Simulation summary

Cl substituting for C in V2GaC (space group P63/mmc) (1 in 8) was studied in GGA-PBEsol, where its density of states within about 0.4 eV of the Fermi level equals 0.606 states/eV per atom.